DFT results

Q: What does r²SCAN give for O at the Σ7 (0001) twist grain boundary in hcp Ru (most stable site, one solute atom per 1.33 nm²)?
A: The solute-to-nearest-Ru distance for the O solute is 1.94 Å, the QTAIM charge of the O solute is -1.00 e and the Voronoi polyhedral volume of the O solute atom is 9.7 Å^3.